{"formula": "AlBNAs", "sg": "Pmm2", "case": "at p = 4 GPa", "xc": "WC", "near-Fermi-level density of states (DOS, window half-width ≈ 0.2 eV) [states/eV per atom]": 0.196, "Fermi-surface average of vF [10⁵ m/s]": 8.418}
{"formula": "Ba2FeNbO6", "sg": "P4/mmm", "xc": "PW91", "near-Fermi-level density of states (DOS, window half-width ≈ 0.2 eV) [states/eV per atom]": 0.236, "electron spin polarization in an energy window around EF [%]": -44.21, "maximum atom-resolved spin moment [μ_B]": 3.502}
{"formula": "HgBiO₂", "sg": "P4mm", "xc": "LDA (VWN)", "near-Fermi-level density of states (DOS, window half-width ≈ 0.2 eV) [states/eV per atom]": 1.016, "Fermi-surface average of vF [10⁵ m/s]": 1.564}
{"formula": "ordered Si₁.₅Ge₀.₅C", "sg": "Imm2", "case": "uniaxial strain ∥ [100]: +1.6%", "xc": "revPBE", "near-Fermi-level density of states (DOS, window half-width ≈ 0.2 eV) [states/eV per atom]": 0.128}
{"formula": "ordered Ta₀.₅Nb₀.₅N", "sg": "Pmmn", "xc": "r2SCAN+rVV10", "near-Fermi-level density of states (DOS, window half-width ≈ 0.2 eV) [states/eV per atom]": 0.406}
{"formula": "CoNiSn2", "sg": "Pmm2", "xc": "r2SCAN meta-GGA", "near-Fermi-level density of states (DOS, window half-width ≈ 0.2 eV) [states/eV per atom]": 0.358, "Fermi-surface average of vF [10⁵ m/s]": 3.887, "electron spin polarization in an energy window around EF [%]": -1.33, "maximum atom-resolved spin moment [μ_B]": 1.290}
{"formula": "Mo₂RhNiAl₄", "sg": "R3̄m", "xc": "revPBE", "near-Fermi-level density of states (DOS, window half-width ≈ 0.2 eV) [states/eV per atom]": 1.126}
{"formula": "R8 germanium", "case": "under biaxial strain of +3% in the (0001) plane", "xc": "DFT (PBEsol)", "near-Fermi-level density of states (DOS, window half-width ≈ 0.2 eV) [states/eV per atom]": 0.169}
{"formula": "Ba₂BiSbO₆", "sg": "P4/mmm", "xc": "DFT (PBEsol)", "near-Fermi-level density of states (DOS, window half-width ≈ 0.2 eV) [states/eV per atom]": 0.149}
{"formula": "RbMnTe₂", "sg": "I4̄m2", "case": "under biaxial strain of +3% in the (100) plane", "xc": "DFT-LDA", "near-Fermi-level density of states (DOS, window half-width ≈ 0.2 eV) [states/eV per atom]": 0.454, "Fermi-surface average of vF [10⁵ m/s]": 3.521, "electron spin polarization in an energy window around EF [%]": 99.89, "maximum atom-resolved spin moment [μ_B]": 3.742}
{"formula": "HfMoN2", "sg": "P-6m2", "xc": "DFT (PBE)", "remark": "doubtful: the average over energy may be far from the value at the Fermi level itself, and can even change the other way", "near-Fermi-level density of states (DOS, window half-width ≈ 0.2 eV) [states/eV per atom]": 0.633}
{"formula": "B31 nickel monosilicide", "case": "under biaxial strain of -0.5% in the (001) plane", "xc": "DFT-LDA", "near-Fermi-level density of states (DOS, window half-width ≈ 0.2 eV) [states/eV per atom]": 0.255}